First-principles data

r²SCAN+SOC gives GaAlPSb (space group I-4m2, tetragonal) a theoretical bandgap of 0.6 eV.
MACE-MPA-0 (machine-learned potential) gives In<sub>2</sub>PSb (space group R3m, rhombohedral) (at 4 GPa) a volume per atom of 29 Å³ per atom.